Computed values

Crystal  Space group  Case  Functional  Distance between the W-W neighbours that the load stretches most (at 0% tensile strain) [Å]  Distance between the W-W neighbours that the load stretches most (at 1% tensile strain) [Å]  Distance between the W-W neighbours that the load stretches most (at 2.5% tensile strain) [Å]  Distance between the W-W neighbours that the load stretches most (at 5% tensile strain) [Å]  Distance between the W-W neighbours that the load stretches most (at 7.5% tensile strain) [Å]  Distance between the W-W neighbours that the load stretches most (at 10% tensile strain) [Å]
W  Im-3m  ordered substitutional alloy with Pb occupying 1/16 of the W sites, uncharged W$_{15}$Pb ordered cell, symmetry Pm-3m, pulled along [100] under uniaxial stress  DFT (r2SCAN)  3.264  3.301  3.357  3.453  3.551  3.653